We ran r²SCAN+rVV10 on Si(111):H with one H on every top-layer Si atom, plus 1.7 adsorbed H per nm² (in-plane supercell area: 1.15 nm2) (remark: a rebuilt layer, which a real surface needn't reach; this method missed its lab check on level shifts) and found that its vacuum-referenced valence-band maximum (VBM) of the slab is -5.08 eV and its LUMO energy of the slab with respect to the vacuum level is -3.72 eV.
We ran r²SCAN+rVV10 on the etch step (*O)SiF3 + CHF3(g) → *OCHF2 + SiF4(g) (CHF3 breaking the last Si-O back bond; once the site has reacted with 2 HF) on (101) surface of α-cristobalite SiO2 with 4.9 fluorine atoms per square nanometer (lateral cell size: 1.63 nm²) and found that its vacuum-aligned highest occupied level of the product slab, free of gaseous products is -8.96 eV, its E_LUMO − E_vac of the slab (after the step, any gaseous product desorbed) is -2.03 eV and its post-reaction outward dipole of the simulation cell minus that of the pre-reaction surface (any gas-phase product excluded) is 0.15 e Å.